Simulation summary

* YAlSe3 (Ama2): r2SCAN+rVV10 calculated band gap 2.3 eV
* C14 Laves phase DyRe2: DFT-r2SCAN d_NN(Re–Re) 2.63 Å, d_NN(Dy–Re) 3.13 Å